First-principles data

Calculations on minyulite (KAl2(PO4)2F·4H2O) with r2SCAN+rVV10 yield a largest phonon frequency in the Brillouin zone of 3452 cm⁻¹, a ⟨ωph⟩ of 861 cm⁻¹, a ΘD from the first moment of the phonon DOS of 1652 K, a maximum phonon gap width Δω_max of 1563 cm⁻¹, a zero-point vibrational energy (ZPVE) of 160.2 meV per atom and a constant-volume specific heat (Cv, 298 K) of 0.920 J/g·K. Calculations on GaSc3O [Pm-3m, no. 221] with r2SCAN yield a mean onsite force constant of the scandium atoms of 142 N/m, a mean onsite force constant of the gallium atoms of 81 N/m and a mean onsite force constant of the oxygen atoms of 185 N/m. With r2SCAN+rVV10, we obtain for Bi3Ba4KO [I4/mcm, no. 140] (remark: without LO-TO splitting) a highest phonon wavenumber at q = 0 (without LO–TO splitting) of 293 cm⁻¹. Calculations on AlBiO3 [R3m, no. 160] with r2SCAN (remark: signs depend on the cell's orientation) yield a Pockels coefficient r51 of 16.7 pm/V, a Pockels coefficient r13 of 9.22 pm/V, a Pockels coefficient r33 of 7.30 pm/V and a Pockels coefficient r22 of -6.41 pm/V.